According to HSE06 hybrid DFT, PbAl$_2$O(BO$_3$)$_2$ (R32, rhombohedral) has a theoretical smallest direct band-gap energy E$_g$,dir of 6.07 eV, a D$_{calc}$ of 3.85 g/cc and an E$_{compound}$ − E$_{competing}$ phases of 26 meV per atom. According to r2SCAN meta-GGA, Cu$_3$FeSnS$_5$ (C222, orthorhombic) has a theoretical smallest direct band-gap energy E$_g$,dir of 0.46 eV. At the HSE06 hybrid DFT level, BrCl (Cmcm) shows a theoretical smallest direct band-gap energy E$_g$,dir of 3.10 eV. At the r²SCAN+D4 level, C$_{12}$N$_8$S$_2$ (Pnnm, orthorhombic) shows a theoretical smallest direct band-gap energy E$_g$,dir of 1.70 eV.